Computed values

HSE run on MgO, Hg(Mg) defect, N↑ − N↓ equivalent to 1 μB at q = +1 and 0 μB at q = 0 (remark: such values missed their lab check) finished: emission FWHM at 0 K for electron capture in charge state +1 = 0.70 eV
r²SCAN run on A-La2O3, Ti(La) defect, N↑ − N↓ equivalent to 0 μB at q = -1 and 1 μB at q = -2 (remark: the spin is unsure; a lower electronic state was found; the host also self-traps holes; such values missed their lab check) finished: free-to-bound emission linewidth at 0 K (hole capture in charge state -2) = 0.43 eV
r²SCAN run on InP, Ti(In) defect, N↑ − N↓ equivalent to 0 μB at q = +1 and 1 μB at q = 0 (remark: such values missed their lab check) finished: emission FWHM at 0 K for electron capture in charge state +1 = 0.14 eV, free-to-bound emission linewidth at 0 K (hole capture in charge state 0) = 0.15 eV
r²SCAN run on diamond (C), Pd(C) defect, N↑ − N↓ equivalent to 2 μB at q = 0 and 3 μB at q = -1 (remark: the spin is unsure; such values missed their lab check) finished: emission FWHM at 0 K for electron capture in charge state 0 = 0.19 eV, free-to-bound emission linewidth at 0 K (hole capture in charge state -1) = 0.21 eV
HSE run on zircon (ZrSiO4), V(O) defect, spin state with total moment 1 μB for defect charge -1 and 0 μB for defect charge -2, metastable form of the defect at charge -1 (remark: the spin is unsure; a lower electronic state was found; such values missed their lab check) finished: free-to-bound emission linewidth at 0 K (hole capture in charge state -2) = 0.52 eV
HISS run on diamond cubic Si in Fd-3m, B on Si's site next to interstitial Mn, net spin 5 μB at charge +1 and 4 μB at charge 0 (remark: such values missed their lab check) finished: emission FWHM at 0 K for electron capture in charge state +1 = 0.10 eV, free-to-bound emission linewidth at 0 K (hole capture in charge state 0) = 0.13 eV
HISS run on beta-Si3N4 in P63/m, Ge on Si's site next to Ge on Si's site, net spin 1 μB at charge -1 and 0 μB at charge -2, in a metastable form at charge -1 (remark: it has rearranged away from the named sites; one charge is never the lowest (negative U); such values missed their lab check) finished: emission FWHM at 0 K for electron capture in charge state -1 = 0.60 eV, free-to-bound emission linewidth at 0 K (hole capture in charge state -2) = 0.52 eV
HSE run on ZnO, Mo(Zn) defect, N↑ − N↓ equivalent to 0 μB at q = +4 and 1 μB at q = +3 (remark: an unsure charge correction; such values missed their lab check) finished: emission FWHM at 0 K for electron capture in charge state +4 = 0.47 eV
HISS run on zircon-type HfSiO4, B(Si) defect, N↑ − N↓ equivalent to 1 μB at q = 0 and 0 μB at q = -1 (remark: such values missed their lab check) finished: emission FWHM at 0 K for electron capture in charge state 0 = 0.60 eV
HSE run on 4H-SiC in P63mc, Al on Si's site next to a vacancy of C, on the hexagonal site of Si and the quasi-cubic site of C, net spin 0 μB at charge -1 and 1 μB at charge -2, in a metastable form at charge -1 (remark: the spin is unsure; a lower electronic state was found; such values missed their lab check) finished: free-to-bound emission linewidth at 0 K (hole capture in charge state -2) = 0.37 eV
r²SCAN run on alpha-quartz SiO2 in #154, F(O)–V(O), spin state with total moment 1 μB for defect charge +2 and 0 μB for defect charge +1, metastable form of the defect at charge +1 (remark: one charge is never the lowest (negative U); the pair isn't bound at some charges; such values missed their lab check) finished: emission FWHM at 0 K for electron capture in charge state +2 = 0.67 eV
HISS run on monoclinic Ga2O3, P(O) defect, O site surrounded by 3 Ga atoms averaging 1.91 Å away, m_tot(q = +2) = 1 μB, m_tot(q = +1) = 0 μB, q = +1 not in its ground-state configuration (remark: one charge is never the lowest (negative U); such values missed their lab check) finished: emission FWHM at 0 K for electron capture in charge state +2 = 0.53 eV